First-principles data

Li2VF6 (space group P4_2/mnm, No. 136) by r2SCAN+U → volume 10.3 Å³ per atom
TmNi2Al3 (space group P6/mmm, No. 191) by DFT-r2SCAN → bulk modulus 127 GPa
RhGe (space group Pnma) by DFT-r2SCAN → bulk modulus 169 GPa
SiSeS (space group P2_1/c, No. 14) by DFT-HSE06 → theoretical least direct gap 3.95 eV, theoretical band gap with spin-orbit coupling 3.84 eV
LaPd3S4 (space group Pm-3n, No. 223) by DFT-r2SCAN → density 6.28 g/cm³, energy above competing phases -40 meV/atom, cohesive energy 4.63 eV/atom, states at Fermi level 0.44 per eV per atom
BaSrAuN (space group R3m) by AFQMC on cohesion (with the RPA's size correction) → cohesive energy by AFQMC 3.632 eV per atom, share of the cohesive energy that comes from correlation 59 %
double perovskite Ba2CoReO6 by DFT-r2SCAN → volume 13.1 Å³ per atom
YZr2N (space group Cmmm, No. 65) by DFT-r2SCAN → theoretical band gap 0.00 eV
Mn3Co4Ge (space group R-3m, No. 166) by DFT-r2SCAN → shear modulus 116 GPa, Young's modulus 294 GPa
Pt2Bi3 (space group P6_3/mmc, No. 194), (10-10) facet by DFT-r2SCAN → work function 4.15 eV
Ga2Hf5N3 (space group R-3m, No. 166) by DFT-r2SCAN → net moment 0.00 μB per atom
Zn4BeS5 (space group I-4m2), (118) surface by DFT-r2SCAN → surface energy 0.70 J/m²
In2Te2S (space group Imm2, No. 44), (130) facet by r2SCAN+rVV10 → ionization potential 5.94 eV
D023 MnPd3 (space group I4/mmm) by DFT-r2SCAN → density 10.46 g/cm³, energy above competing phases -4 meV/atom, cohesive energy 4.25 eV/atom, states at Fermi level 0.77 per eV per atom
BiTiRuO6 (space group P312, No. 149) by DFT-HSE06 → narrowing of the HSE06 gap on aligning the spins 0.46 eV, HSE06 gap with parallel spins 1.00 eV
MoCoB (space group Pnma) by r2SCAN+DMFT at 600 K with a fixed double counting → magnetic ions' share of the states at the poorer edge of the gap by DMFT, taken as 0 if there is no gap or a wide band sets it 0.00 %